Crystal  System  Functional  Remark  Result
a-Si<sub>3</sub>N<sub>4</sub> slab terminated by NH<sub>2</sub> (4.3 nm⁻²) and NH (4.3 nm⁻²)  reaction Ru(tmm)(CO)3 → Ru(tmm)(CO)2* + CO (Ru(tmm)(CO)3 = tricarbonyl(trimethylenemethane)ruthenium) at a full inhibitor layer of pivalic acid (bound by tBuCOOH + NH2* → C5H9O2* + NH3; 3.4 per nm²), less one molecule per cell,, supercell area 1.16 nm², p<sub>gas</sub> = 10 Pa  transition-state theory on HSE06-D3(BJ)//r2SCAN+rVV10  not checked against measurements; an unconfirmed saddle; its edge-sharing tetrahedra may be unusually reactive; one patch of a glass that a learned potential made; the slab has a lower form; with estimated vibrations  log10(k/s⁻¹) from the adsorbed state at 250 °C -14.2
a-SiO<sub>2</sub> (4.1 OH/nm²)  reaction phenol → OPh* + H* (by O-H scission, opening one of the surface's Si-O bonds), supercell area 1.45 nm², p<sub>gas</sub> = 10 Pa  transition-state theory on optB88-vdW//r2SCAN+rVV10  r2SCAN+rVV10 missed its lab check on sticking probabilities; a lower path may exist; one patch of a glass that a learned potential made; the adsorbed and transition states count from slightly different forms of the surface; the slab has a lower form; with estimated vibrations  log10(k/s⁻¹) from the adsorbed state at 250 °C -2.2
Ru (0001), bare  reaction [C4H7O]* + Hf(NMe2)4 → NMe2* + [C4H7O]Hf(NMe2)3* (Hf(NMe2)4 = tetrakis(dimethylamido)hafnium) at a full inhibitor layer of butanal (bound by butanal → C4H7O* + ½ H2; 3.8 per nm²), supercell area 1.57 nm², p<sub>gas</sub> = 10 Pa  transition-state theory on optB88-vdW//r2SCAN+rVV10  not checked against measurements; from a constrained structure, not a true saddle; with estimated vibrations  log10(k/s⁻¹) from the adsorbed state at 250 °C -4.5
a-HfO<sub>2</sub> (6.7 OH/nm²)  reaction O-H* + Ru(tmm)(CO)3 → O-Ru(CO)3(tmm·H)* (Ru(tmm)(CO)3 = tricarbonyl(trimethylenemethane)ruthenium) at a full inhibitor layer of butanethiol (bound by BuSH + OH* → C4H9S* + H2O; 3.3 per nm²), supercell area 1.19 nm², p<sub>gas</sub> = 10 Pa  transition-state theory on ωB97M-V//r2SCAN+rVV10  not checked against measurements; from a constrained structure, not a true saddle; one patch of a glass that a learned potential made; the true top may be higher; with estimated vibrations  log10(k/s⁻¹) from the adsorbed state at 250 °C -13.9
clean TiN(100)  reaction [C6H4N3]* + MoO2Cl2 → Cl* + [C6H4N3]MoO2Cl* at a full inhibitor layer of benzotriazole (bound by benzotriazole → C6H4N3* + ½ H2; 5.0 per nm²), less one molecule per cell,, supercell area 1.78 nm², p<sub>gas</sub> = 10 Pa  transition-state theory on optB88-vdW//r2SCAN+rVV10  not checked against measurements; an unconfirmed saddle; its electronic state is in doubt; with estimated vibrations  log10(k/s⁻¹) from the adsorbed state at 400 °C -1.8
a-TiO<sub>2</sub> (4.1 OH/nm²)  reaction [C4H12NSi]* + Ru(tmm)(CO)3 → [C4H12NSi]Ru(tmm)(CO)2* + CO (Ru(tmm)(CO)3 = tricarbonyl(trimethylenemethane)ruthenium) at a full inhibitor layer of bis(dimethylamino)dimethylsilane (bound by SiMe2(NMe2)2 + H* → SiC4H12N* + C2H7N; 2.0 per nm²), less one molecule per cell,, supercell area 1.46 nm², p<sub>gas</sub> = 10 Pa  transition-state theory on ωB97M-V//r2SCAN+rVV10  not checked against measurements; an unconfirmed saddle; one patch of a glass that a learned potential made; with estimated vibrations  log10(k/s⁻¹) from the adsorbed state at 250 °C -7.0
bare C54 TiSi<sub>2</sub>(001) surface  reaction Ru(dmpd)2 → Ru(dmpd)* + dmpd* (with further changes of bonds; Ru(dmpd)2 = bis(2,4-dimethylpentadienyl)ruthenium), supercell area 1.57 nm², p<sub>gas</sub> = 10 Pa  transition-state theory on optB88-vdW//r2SCAN+rVV10  r2SCAN+rVV10 missed its lab check on sticking probabilities; a higher saddle may lie on the way; crowded by its periodic images; includes a rearrangement of the surface; other bonds change too; the adsorbed molecule has a nearly broken bond; the saddle may be that of another motion; the slab has a lower form; with estimated vibrations  log10(k/s⁻¹) from the adsorbed state at 250 °C -3.2
bare W(110)  reaction [C4H10O3P]H* + Ru(EtCp)2 → [C4H10O3P]Ru(EtCp)* + EtCpH (Ru(EtCp)2 = bis(ethylcyclopentadienyl)ruthenium) at a full inhibitor layer of butylphosphonic acid (bound by BuPO3H2 → PC4H10O3* + ½ H2; 5.4 per nm²), 1.48 nm² cell, gas at 10 Pa  transition-state theory on rev-vdW-DF2//r2SCAN+rVV10  not checked against measurements; from a constrained structure, not a true saddle; with estimated vibrations  log10(k/s⁻¹) from the adsorbed state at 250 °C -54.5
amorphous MoO<sub>3</sub> surface bearing 4.1 OH groups per square nanometer, a model of the native oxide on Mo metal  reaction [C6H6N]* + MoCl5 → Cl* + [C6H6N]MoCl4 at a full inhibitor layer of aniline (bound by aniline + OH* → C6H6N* + H2O; 2.7 per nm²), supercell area 1.46 nm², p<sub>gas</sub> = 10 Pa  transition-state theory on HSE06-D3(BJ)//r2SCAN+rVV10  not checked against measurements; from a constrained structure, not a true saddle; one patch of a glass that a learned potential made; with estimated vibrations  log10(k/s⁻¹) from the adsorbed state at 400 °C -4.1
a-Al<sub>2</sub>O<sub>3</sub> (7.2 OH/nm²)  reaction [C5H7O2]* + MoCl5 → Cl* + [C5H7O2]MoCl4* at a full inhibitor layer of acetylacetone (enol) (bound by Hacac + OH* → C5H7O2* + H2O; 3.6 per nm²), less one molecule per cell,, supercell area 1.11 nm², p<sub>gas</sub> = 10 Pa  transition-state theory on rev-vdW-DF2//r2SCAN+rVV10  not checked against measurements; an unconfirmed saddle; one patch of a glass that a learned potential made; the slab has a lower form; with estimated vibrations  log10(k/s⁻¹) from the adsorbed state at 400 °C -1.7
Cu (111), bare  reaction [CHO2]* + HfCp(NMe2)3 → NMe2* + [CHO2]Hf(C5H5)(NMe2)2* (HfCp(NMe2)3 = (cyclopentadienyl)tris(dimethylamido)hafnium) at a full inhibitor layer of HCOOH (bound by HCOOH → CHO2* + ½ H2; 6.7 per nm²), less one molecule per cell,, supercell area 1.48 nm², p<sub>gas</sub> = 10 Pa  transition-state theory on rev-vdW-DF2//r2SCAN+rVV10  not checked against measurements; an unconfirmed saddle; with estimated vibrations  log10(k/s⁻¹) from the adsorbed state at 250 °C 7.8
hydroxylated m-ZrO<sub>2</sub>(-111) slab carrying 4.5 bridging OH per nm²  reaction Hf(NMe2)4 → Hf(NMe2)3* + NMe2* (Hf(NMe2)4 = tetrakis(dimethylamido)hafnium), supercell area 1.33 nm², p<sub>gas</sub> = 10 Pa  transition-state theory on optB88-vdW//r2SCAN+rVV10  r2SCAN+rVV10 missed its lab check on sticking probabilities; includes a rearrangement of the surface; with estimated vibrations  log10(k/s⁻¹) from the adsorbed state at 250 °C 2.0
Mo (110), bare  reaction [C5H7O2]* + MoOF4 → F* + [C5H7O2]MoOF3* at a full inhibitor layer of acetylacetone (enol) (bound by Hacac → C5H7O2* + ½ H2; 3.3 per nm²), supercell area 1.54 nm², p<sub>gas</sub> = 10 Pa  transition-state theory on rev-vdW-DF2//r2SCAN+rVV10  not checked against measurements; each molecule is taken to wait as the bound ion; from a constrained structure, not a true saddle; the adsorbed precursor is ionized, so this holds only at about one per cell; with estimated vibrations  log10(k/s⁻¹) from the adsorbed state at 400 °C 2.3